First-principles data

r2SCAN+rVV10 gives an isolated slab with 8 metal-atom layers built from bulk ferroelectric Pca21 Hf₀.₅Zr₀.₅O₂ in the (110) orientation (polar axis c, Hf and Zr in alternate planes, with 3 HCl taken up on each face per 37 Å² cell) (remark: not checked against measurements) a surface energy (mean of both faces, relative to the crystal and free HCl at 0 K) of -0.33 J/m², an energy relative to the bulk monoclinic (P21/c) phase and free HCl at 0 K of -55.7 meV per cation, an energy of the crystal that it was cut from relative to the bulk monoclinic (P21/c) phase of 39.3 meV per cation and an energy change from the bare film (per HCl taken up, negative if favorable) of -1.757 eV.